Q: What does learned potential, on a structure that it relaxed and DFT didn't give for a (010) slab of orthorhombic CrBa2N3 (space group Cmce) (slab: large)?
A: The adsorption energy of S by a learned potential, on a structure that it relaxed and DFT didn't is -2.20 eV.

Q: What does learned potential, on a structure that it relaxed and DFT didn't give for a (110) slab of tetragonal Ir5CoMg2B2 (space group P4/mbm)?
A: The adsorption energy of S by a learned potential, on a structure that it relaxed and DFT didn't is -2.89 eV.

Task: estimate the learned potential, on a structure that it relaxed and DFT didn't result for a (010) slab of monoclinic Fe8Mn4Ge3Si (space group C2/m) (slab: large).
Answer: adsorption energy of S by a learned potential, on a structure that it relaxed and DFT didn't -2.91 eV